SiO$_{2}$/Si$_{0.75}$Ge$_{0.25}$(110) strained to Si, Si dangling bond (backed by three Si, a centre of the Pb family) near the interface, within Si$_{0.75}$Ge$_{0.25}$, 0.8 Å from interface no. 2
functional: HISS
remark: one site in one model; shallow levels aren't counted
energetically favoured charge state with E$_{F}$ at the top of the Si$_{0.75}$Ge$_{0.25}$ valence band: 1 e
q (E$_{F}$ at Si$_{0.75}$Ge$_{0.25}$ CBM): 0.00 e

Si vacancy with added 2 H near the interface of HfO2/SiO2 on Si0.75Ge0.25(001) strained to Si, depth 3.1 Å in Si$_{0.75}$Ge$_{0.25}$ from interface 1, upper Si$_{0.75}$Ge$_{0.25}$(001)/SiO$_{2}$ interface
functional: DFT-r2SCAN
remark: one site in one model; shallow levels aren't counted
energetically favoured charge state with E$_{F}$ at the top of the Si$_{0.75}$Ge$_{0.25}$ valence band: 0.00 e
q (E$_{F}$ at Si$_{0.75}$Ge$_{0.25}$ CBM): -1 e

near-interface Ge vacancy in a pseudomorphic Si$_{0.75}$Ge$_{0.25}$/Si(001) heterostructure, 0.7-Å depth into Si$_{0.75}$Ge$_{0.25}$ relative to interface 1, bonded to 4 Si atoms
functional: DFT-HSE06
remark: one site in one model; shallow levels aren't counted; the defect moves or rebonds away from this site; a nearby site is lower; a lower state of another sort isn't counted
energetically favoured charge state with E$_{F}$ at the top of the Si$_{0.75}$Ge$_{0.25}$ valence band: 0.00 e
q (E$_{F}$ at Si$_{0.75}$Ge$_{0.25}$ CBM): -2 e